Calculated properties

HSE06 run on KMgAlSb2 in C2/m finished: theoretical band gap = 1.36 eV
r2SCAN run on Nb7Zn6 in R-3m finished: theoretical band gap = 0.00 eV
HSE06 run on (H3O)Br·H2O in P21/c finished: theoretical band gap = 5.72 eV
HSE06 run on Nb2P4O15 in P-1 finished: theoretical band gap = 5.30 eV
HSE06 run on BaGa2Po4 in I422 finished: theoretical band gap = 0.37 eV
r2SCAN+rVV10 run on C26H6F10N2 in P-1 finished: theoretical band gap = 2.78 eV
HSE06 run on Ba2EuSbO6 in Fm-3m finished: theoretical band gap = 3.61 eV
HSE06 run on alpha-sodium disulphide finished: theoretical band gap = 1.93 eV